Simulation summary

Crystal  Case  Method  Remark  Change in the electron barrier on polarization switching (pointing away from the electrode minus toward it) [eV]
short-circuited Mo(111)/Hf0.5Zr0.5O2(001)/Mo(111) capacitor with a polar Pca2_1 film  monodomain ferroelectric 8 cation layers thick, bcc Mo strained to be commensurate with it, ordered cation sublattice, sharp interfaces, zero of polarization at cubic fluorite  LDA on r²SCAN+rVV10 geometries  the same calculation in r2SCAN+rVV10 missed its lab check; the electrode is strained by up to 6.3%; an electrode reconstructed; includes any change in the interface's bonding  -1.02